Simulation summary

| Compound | Symmetry | Case | Functional | Result | measured |
|---|---|---|---|---|---|
| BrCl4Ge | P1 | - | r2SCAN+D4 | crystal density 2.65 g/cc | - |
| CsPt4Sb2 | I4/mmm | - | r2SCAN+rVV10 | crystal density 9.79 g/cc; atomization energy per atom 4.50 eV per atom; electronic density of states at the Fermi level N(EF) 0.513 per eV per atom | - |
| CoFeGaGe | F-43m | - | DFT (r2SCAN) | crystal density 8.95 g/cc; E_hull (compound itself excluded from the hull) 213 meV atom⁻¹; atomization energy per atom 3.98 eV per atom; electronic density of states at the Fermi level N(EF) 0.29 per eV per atom | - |
| Al2HfN4Zn | P63mc | - | DFT (r2SCAN) | crystal density 6.53 g/cc; atomization energy per atom 5.66 eV per atom | - |
| KO6OsSrTi | P4mm | - | r2SCAN+U | crystal density 6.39 g/cc; E_hull (compound itself excluded from the hull) 20 meV atom⁻¹ | - |
| H6N2O3S | R3 | - | r2SCAN+D4 | crystal density 1.58 g/cc; E_hull (compound itself excluded from the hull) 131 meV atom⁻¹ | H6N2O3S (Pbca): density = 1.769 g/cm³ (specific gravity 60/60 F) |
| Ba4Co2O10Sr3 | Immm | - | DFT (r2SCAN) | crystal density 5.71 g/cc; E_hull (compound itself excluded from the hull) 52 meV atom⁻¹; atomization energy per atom 5.16 eV per atom | - |
| BiCo2O6Rb | Cmcm | spin-unpolarized | r2SCAN+rVV10 | crystal density 5.49 g/cc; atomization energy per atom 4.39 eV per atom | - |
| Ag2BiS4Y | R-3m | - | r2SCAN+rVV10 | crystal density 6.21 g/cc; E_hull (compound itself excluded from the hull) 14 meV atom⁻¹; atomization energy per atom 4.13 eV per atom | - |
| As2Mn3Ru3Si | P-62m | - | DFT (r2SCAN) | crystal density 8.34 g/cc; E_hull (compound itself excluded from the hull) -38 meV atom⁻¹; atomization energy per atom 4.85 eV per atom; electronic density of states at the Fermi level N(EF) 0.08 per eV per atom | - |
| EuSrTe2 | R-3m | - | DFT (r2SCAN) | crystal density 5.61 g/cc; E_hull (compound itself excluded from the hull) 5 meV atom⁻¹; atomization energy per atom 4.13 eV per atom | - |
| rubidium hydroxide | P21/c | - | DFT-PBE | crystal density 3.39 g/cc; E_hull (compound itself excluded from the hull) -171 meV atom⁻¹; atomization energy per atom 3.34 eV per atom | RbOH (P21/m): density = 3.2 g/cm³ (298 K) |
| HoK3O8P2 | P21/m | - | DFT (r2SCAN) | crystal density 4.08 g/cc; E_hull (compound itself excluded from the hull) -42 meV atom⁻¹ | - |
| Be2(BO3)F·H2O | P1 | - | DFT (r2SCAN) | crystal density 2.00 g/cc; E_hull (compound itself excluded from the hull) -1 meV atom⁻¹; atomization energy per atom 5.49 eV per atom | - |
| Cl6ReTl2 | Fm-3m | - | r2SCAN+rVV10 | crystal density 5.81 g/cc; E_hull (compound itself excluded from the hull) -108 meV atom⁻¹; atomization energy per atom 3.45 eV per atom | - |
| Ga2NiZn2 | Fmmm | - | DFT (r2SCAN) | crystal density 6.62 g/cc; atomization energy per atom 2.74 eV per atom; electronic density of states at the Fermi level N(EF) 0.48 per eV per atom | - |